First-principles data

Ba8As5At in I-4 / r2SCAN+rVV10 / formation energy: -1.46 eV per atom
C13H11FeN2O9 in P-1, no. 2 / r2SCAN+rVV10 / formation energy: -0.53 eV per atom
FrKHfO3 in Cmcm / r2SCAN / formation energy: -2.69 eV per atom
B1 Hf6 P2 in P-62m, no. 189 / r2SCAN / formation energy: -0.90 eV per atom
YHfFe10 intermetallic in Pmmm, no. 47 / r2SCAN / formation energy: 0.00 eV per atom
Sr3In3Ga8 intermetallic in Immm, no. 71 / r2SCAN / formation energy: -0.42 eV per atom
palladium vanadium sulfide PdV2S5 in C2/m, no. 12 / r2SCAN / formation energy: -0.83 eV per atom
FeCo3Ni8 intermetallic in P-31m, no. 162 / r2SCAN / formation energy: -0.02 eV per atom
I1 O6 Ra2 Rb1 in R-3, no. 148 / r2SCAN / formation energy: -1.84 eV per atom
O6 Se2 V1 in P4cc, no. 103 / r2SCAN+U / formation energy: -1.39 eV per atom
B1 Co4 Ge1 in Pnma, no. 62 / r2SCAN / formation energy: -0.05 eV per atom
C4H16Cl4CuN6 in C2/c, no. 15 / r2SCAN+rVV10 / formation energy: -0.43 eV per atom
C16H34N6O4S2 in P-1, no. 2 / r2SCAN+rVV10 / formation energy: -0.21 eV per atom
RuCuAl2 intermetallic in Cmme, no. 67 / r2SCAN / formation energy: -0.53 eV per atom
thallium uranium sulfide Tl2US4 in Pbam, no. 55 / r2SCAN+rVV10 / formation energy: -0.96 eV per atom
thallium manganese uranium selenide Tl2MnU2Se6 in C2/m, no. 12 / r2SCAN+rVV10 / formation energy: -1.11 eV per atom
Cu2MgCr4S8 in R-3m / r2SCAN / formation energy: -0.98 eV per atom
lithium iron iridium oxide Li3FeIrO5 in P-1, no. 2 / r2SCAN+U / formation energy: -1.73 eV per atom
potassium thallium nickel fluoride KTl2Ni2F7 in I4/mmm, no. 139 / r2SCAN+U / formation energy: -2.34 eV per atom
C10H11ClN2O2S in P-1, no. 2 / r2SCAN+rVV10 / formation energy: -0.23 eV per atom
tungsten manganese carbide W6Mn6C in Fd-3m, no. 227 / r2SCAN / formation energy: 0.06 eV per atom
Ti2IrN in R-3m / r2SCAN / formation energy: -1.34 eV per atom
potassium cerium neptunium sulfide K3Ce3NpS8 in R-3m, no. 166 / r2SCAN+rVV10 / formation energy: -2.07 eV per atom
copper nickel telluride Cu2NiTe3 in P21/m, no. 11 / r2SCAN+rVV10 / formation energy: -0.08 eV per atom
TiMnIrGa intermetallic in I-4m2, no. 119 / r2SCAN / formation energy: -0.63 eV per atom
K3WOS3Cl in Pca21 / r2SCAN+rVV10 / formation energy: -1.66 eV per atom
Mg5ZnGa intermetallic in P4/mmm, no. 123 / r2SCAN / formation energy: -0.01 eV per atom
Ag2PdBr2Cl2 in Cmce / r2SCAN+rVV10 / formation energy: -0.54 eV per atom
Cs3EuF7 in Cm / r2SCAN / formation energy: -3.08 eV per atom
strontium gallium phosphide SrGa2P2 in P63/mmc, no. 194 / r2SCAN / formation energy: -0.79 eV per atom
La2Pd3Zn2 in Cmcm / r2SCAN / formation energy: -0.75 eV per atom
Ni2Ir intermetallic in Pnma, no. 62 / r2SCAN / formation energy: 0.03 eV per atom